Computed values

When the complex formed by a N atom occupying an O lattice site and a S atom occupying an O lattice site in monoclinic HfO2 (P21/c) (O site (3 × Hf, 2.04–2.14 Å) + O site (4 × Hf, 2.14–2.25 Å), q = -1) is calculated with DFT (r2SCAN) (remark: such values missed their lab check), the initial-state O 1s binding-energy shift from the perfect crystal (one atom 2.3 Å from the defect's centre) is -0.23 eV, the initial-state O 1s binding-energy shift from the perfect crystal (one atom 3.1 Å from the defect's centre) is -0.48 eV, the initial-state O 1s binding-energy shift from the perfect crystal (one atom 3.7 Å from the defect's centre, the 3rd highest in value of 3 sorts there) is -0.32 eV, the initial-state O 1s binding-energy shift from the perfect crystal (one atom 3.7 Å from the defect's centre, the 2nd highest in value of 3 sorts there) is -0.24 eV, the initial-state O 1s binding-energy shift from the perfect crystal (one atom 3.7 Å from the defect's centre, the highest in value of 3 sorts there) is -0.18 eV and the initial-state O 1s binding-energy shift from the perfect crystal (one atom 3.9 Å from the defect's centre, the lower in value of 2 sorts there) is -0.34 eV.

When monoclinic (P21/c) HfO2 with Y on 6.25% of the cation sites and Ta on 6.25% of the cation sites (stress-free, one quasi-random Hf28Y2Ta2O64 cell) is calculated with DFT (LDA) (remark: not checked against measurements), the shortest edge of the pseudocubic cell is 5.058 Å, the middle edge of the pseudocubic cell is 5.153 Å and the longest edge of the pseudocubic cell is 5.219 Å.

When a Se atom occupying an O lattice site in alpha-quartz SiO2 (P3221) (N↑ − N↓ equivalent to 2 μB at q = +2 and 1 μB at q = +1, higher-lying local minimum at q = +2) is calculated with hybrid DFT (HSE06), the mass-weighted displacement ΔQ between the charge states (+2/+1) is 8.69 amu^½ Å and the largest displacement of an atom between the charge states (+2/+1) is 1.14 Å.

We ran r2SCAN on r2SCAN+rVV10 geometries on a surface Ru atom (bonded to H, 6 Al and 4 Ru, and to C of the adsorbate; 0.1 Å above the adsorbate-free surface's top heavy atom; one of 2 alike) beside intact adsorbed MgCp2 on bare RuAl(110) (coverage 1.00 per nm²) (remark: partly dissociated, with a bond stretched by over 18%; at best metastable, as a reacted form is lower) and found that its Bader charge of Ru (ground state) is -1.71 e and its Bader charge of Ru (with the core hole, counting its charge) is -1.55 e.

When the gas-phase bond fission of CClI2 yielding CClI + I is calculated with B2GP-PLYP-D3(BJ)//ωB97X-D3(BJ) (remark: not checked against measurements), the bond dissociation energy at 0 K is 1.87 eV.

When the aqueous cleavage of the Si-O bond of Si(OH)-O at a corner of the cube Si8O12, whose other corners bear H (a cluster model of SiO2) by HF2⁻ (3 further explicit waters, etchant at 1 mol/L, associative path) is calculated with LC-ωPBE-D3(BJ)/SMD//B3LYP-D4 (remark: this method missed its lab check), the Gibbs energy of the reactant complex relative to the separated reactants (25 °C) is 20.0 kJ/mol, the Gibbs energy of the intermediate relative to the separated reactants (adduct, 25 °C) is 13.5 kJ/mol, the Gibbs energy of the second transition state relative to the separated reactants (Si-O breaks and H transfer, 25 °C) is 59.8 kJ/mol and the Gibbs energy of the product complex relative to the separated reactants (25 °C) is 16.7 kJ/mol.

When a free-standing (100) slab of monoclinic (P21/c) Hf0.5Zr0.5O2 with 6 cation layers (alternating Hf/Zr atomic layers, clean surfaces) is calculated with r2SCAN+rVV10 (remark: the same calculation in HSE06 missed its lab check; the k-mesh can miss a band edge), the ionisation energy (from the bulk band edge, mean of both faces) is 7.83 eV.

When O on C's site next to O on C's site in 4H-SiC (P63mc) (4H polytype, charge +1, spin 1/2, on the hexagonal site of C and the hexagonal site of C, about C1 symmetry, nucleus: Si with 3 C at 1.86 to 1.93 Å and 1 Si at 2.36 Å, 3.25 Å from the atom with the most spin) is calculated with r2SCAN on HSE06 geometries (remark: this charge is never the stable one; the isotropic part lacks core polarization), the isotropic ²⁹Si hyperfine coupling a is 34.8 MHz and the axial ²⁹Si hyperfine coupling b (A∥ = a + 2b) is 3.29 MHz.

We ran RPBE//rev-vdW-DF2 on the reaction H2* → 2 H* on Si-terminated CoSi2(111) precovered with 8.1 Cl per nm² (1.12 nm² cell) (remark: the surface itself rearranges; the clean surface was searched harder than the layer; DFT didn't follow the whole path; the clean surface's value is doubtful) and found that its energy of the transition state less that on the clean surface, both relative to the gas is 0.71 eV.

When Ir(211): cyclo[CCCH2CH2CH(O)CHCH2CH2]* → cyclo[CCCH2CH2CCH(O)CH2CH2]* + H* is calculated with optB88-vdW//rev-vdW-DF2 (remark: not checked against measurements), the reaction energy (each species adsorbed separately) is 0.13 eV.

When Pt5CdAs (P4/mmm) (r²SCAN geometry) is calculated with r2SCAN + Boltzmann transport with a constant mean free path (remark: this method missed its lab check), the ordinary weak-field Hall coefficient at 295 K (negative if electron-like) (field along a) is 6.44 ×10⁻¹⁰ m³/C, the ordinary weak-field Hall coefficient at 295 K (negative if electron-like) (field along c) is 3.30 ×10⁻¹⁰ m³/C and the ordinary weak-field Hall coefficient at 295 K (negative if electron-like) (averaged over directions) is 5.39 ×10⁻¹⁰ m³/C.

We ran LAK on r2SCAN geometries on a Zn atom (bonded to 4 O; to 5 O without the defect; 2.67 Å from the defect) at an O vacancy (charge 0; the missing O was bonded to 2 Ga and 1 Zn; nearest metals Ga at 2.3 Å, Zn at 2.7 Å, Ga at 3.1 Å, Ga at 3.2 Å and Zn at 3.5 Å) in amorphous InGaZnO4 (a-InGaZnO4) (remark: such values missed their lab check; a learned potential made the glass; includes a lasting rearrangement of the glass) and found that its quadrupole coupling C_Q of ⁶⁷Zn is -26.6 MHz.